Calculated properties

reaction OsOF3(g) + e⁻ → OsF3⁺(g) + O⁻(g) + e⁻ by r²SCAN-D4//ωB97X-D3(BJ) (remark: not checked against measurements) -> thermochemical threshold energy at 0 K 13.79 eV
AlMo3 (space group Pm-3n), O bound to the Al vacancy, O in 4-fold Mo coordination by r2SCAN meta-GGA -> vibrational energy ħω of O in the fixed host (lowest of three modes) 37 meV, vibrational energy ħω of O in the fixed host (middle of three modes) 59 meV, vibrational energy ħω of O in the fixed host (highest of three modes) 62 meV